Formula  Space group  Method  Isotropic aggregate V_S [km/s]  θ_D^el [K]
hexagonal B6CrHf2  P6/mmm  PBEsol  4.866  762.3